DFT results

- Mg$_{2}$Zn$_{2}$Se$_{3}$Te (#8): PBEsol (remark: doubtful: it relaxed to a cell whose proportions differ from the given one's by over 8%) calculated largest eigenvalue gap in the neighborhood of the Fermi level 1.429 eV, calculated E$_{LUMO}$ − E$_{HOMO}$ 1.429 eV
- Co$_{2}$PtPdSi$_{2}$ (#99): r2SCAN unit cell dimension a 3.559 Å, unit-cell edge length c 5.949 Å
- CaMgLa$_{2}$ (#123): r2SCAN electronic DOS in a window of about ±0.2 eV centered on the Fermi energy 0.925 states/eV per atom, Fermi velocity averaged over the Fermi surface 2.661 10⁵ m/s
- SnTeS4 (Pmn21), sheet, 1 layer: HSE06+D3(BJ) ionisation energy 6.32 eV